LiCuH₂ (lithium copper hydride) (I4̄2d) by r2SCAN+D3(BJ) -> computed bandgap 2.1 eV
Li₇TaAs₄ (lithium tantalum arsenide) (C2/c) by GGA-PBEsol -> computed bandgap 1.5 eV
WMoS₄ (tungsten molybdenum sulfide), two-dimensional crystal by HSE06@PBE -> computed bandgap 2.3 eV
LiBiO₃ (lithium bismuthate) (P2₁/c) by HSE06 hybrid DFT -> computed bandgap 1.9 eV; vs experiment: LiBiO3 (Pccn): optical gap 1.7 eV (diffuse reflectance)
HfSnS₂Se₂ (P3m1), at 2 GPa by PBE+D3(BJ) -> computed bandgap 0.5 eV
RuPt (P-6m2), at 4 GPa by GGA-PBEsol -> computed bandgap 0.0 eV
Ta₂VC₃ (tantalum vanadium carbide) (C2/c), +1.12% shear deformation between [100] and [010] by GGA-PBE -> computed bandgap 0.0 eV
Mg₃ZnS₄ (magnesium zinc sulfide) (Pm3̄m) by GW (G0W0 from PBE) (remark: doubtful: the step to a band edge, which was taken from another method's bands, may not hold here) -> computed bandgap 1.1 eV
W₂N (ditungsten nitride) (P3̄1m), (0001) biaxial strain, ε = -2% by GGA-PBEsol -> computed bandgap 0.0 eV
ZrTiN2 (R-3m), +2% biaxial strain in the (0001) plane by r2SCAN meta-GGA -> computed bandgap 0.0 eV
Ba2BiSbO6 (Fm-3m), +2.4% biaxial strain in the (001) plane by revPBE -> computed bandgap 1.7 eV
Ga₄TeSe₃ (P3m1), +1% (0001) biaxial strain, out-of-plane dimension fixed by HSE06@PBE -> computed bandgap 0.9 eV